Simulation summary

| formula | symmetry | system | measured | functional | result |
|---|---|---|---|---|---|
| rhombohedral AlIn2Sc2N5 | R3m | - | - | HSE06 | calculated direct band gap 3.394 eV |
| tetragonal Li2ClI | I-42d | +3% isotropic strain within the (001) plane | - | GW (G0W0 from r2SCAN) | calculated direct band gap 6.913 eV |
| rhombohedral PbZrCaSrO6 | R3 | uniaxial strain ∥ [1-100]: +1.6% | - | r²SCAN | calculated direct band gap 2.976 eV |
| orthorhombic YLaSe3 | Pnma | - | - | DD-RSH-CAM | calculated direct band gap 3.227 eV |
| orthorhombic Al3PSb2 | Imm2 | - | - | r²SCAN | calculated direct band gap 1.153 eV |
| SrB2ZrS3O3 | P1 | - | - | PBE0-1/3 | calculated direct band gap 4.891 eV; GH 31.41 GPa; modulus of elasticity (Hill average) 80.29 GPa; Poisson's ratio (Hill) 0.278; polycrystalline longitudinal elastic wave velocity vl 5.447 km s⁻¹; S-wave velocity of the polycrystalline material 3.019 km s⁻¹ |
| Sc2Se3 | R-3c | - | Sc2Se3 (Fddd): band gap = 2.13 eV | r²SCAN | calculated direct band gap 1.540 eV |
| cubic RuTiTe | F-43m | same cell size and shape as ZrRuTe | - | r²SCAN | calculated direct band gap 0.977 eV |
| tetragonal SnSi7 | P-4m2 | +2.4% (001) biaxial strain, out-of-plane dimension fixed | - | PBE0 | calculated direct band gap 1.678 eV |
| trigonal Mg2CaSb2 | P-3m1 | uniaxial strain ∥ [11-20]: +1.5% | - | HSE06 | calculated direct band gap 1.937 eV |
| rhombohedral bismuth triselenide | - | - | band gap = 0.27 eV (tetradymite, 298 K) | r2SCAN+D3(BJ) | calculated direct band gap 0.632 eV |
| monoclinic Tl3YAc2Te6 | C2/m | - | - | TM | calculated direct band gap 1.637 eV |
| rhombohedral AuK4RbAs2 | R-3m | same cell size and shape as RbK4AuSb2 | - | HSE06 | calculated direct band gap 0.987 eV |
| tetragonal AlIn2NAs2 | I-4m2 | - | - | Hartree-Fock | calculated direct band gap 5.558 eV |
| rhombohedral ZnRuSrH6 | R3m | same cell size and shape as SrRuCdH6 | - | PBE0 | calculated direct band gap 4.320 eV |
| two-layer pseudowollastonite (calcium metasilicate) | - | - | - | M06-SX | calculated direct band gap 6.837 eV |